DFT results

| compound | space group | functional | remark | energy of mixing from Cu3Zn and Au3Zn in the P-6m2 structure [meV/atom] |
|---|---|---|---|---|
| Cu5Au4Zn3 | P321, trigonal | TPSS | doubtful: it includes the strain energy of another functional's geometry | 2.901 |